compound; symmetry; case; method; remark; result
luzonite-type Ga0.75Al0.25As; -; Na-on-Al substitution (Na_{Al}), an ordered alloy; DD-RSH-CAM; -; "highest stable charge 0.00 e; lowest stable charge -2 e"
IrSi; #62; F_{i} diffusion, at rest F takes a site of Si and pushes that atom out, in the fastest direction, along [010], under 1 bar of F2, as if the solution stayed dilute and no compound formed; r2SCAN + harmonic transition-state theory; "not checked against measurements; the barrier along one axis is at rougher settings; one hop wasn't confirmed by a DFT saddle, so a barrier may be higher"; "log10 of the permeability in atoms/(m s) (100 °C) 3.8; log10 of the permeability in atoms/(m s) (400 °C) 9.7; log10 of the permeability in atoms/(m s) (800 °C) 12.6"
GaAs; #216; Ti_Ga substitutional defect at a 90° Shockley partial with Ga core, Burgers vector 1/6⟨112⟩, line along ⟨110⟩, glide plane (111), core structure: glide set, with the double-period reconstruction, one defect per 16.0 Å of line; HSE06 on r2SCAN geometries; not checked against measurements; "most stable charge state (at the core, Fermi level at mid-gap) 0.00 e; most stable charge state (in the bulk, Fermi level at mid-gap) 0.00 e; transition level above the bulk valence band (+1/0, in the bulk) 0.29 eV; transition level above the bulk valence band (0/-1, in the bulk) 1.17 eV"
gas-phase dissociation Cu(nacnac)(SMe2) → Cu(SMe2) + nacnac; -; nacnac: N,N'-dimethyl-2,4-pentanediiminato; PBE0-D3(BJ)//ωB97X-D3(BJ); not checked against measurements; bond dissociation energy at 0 K 3.88 eV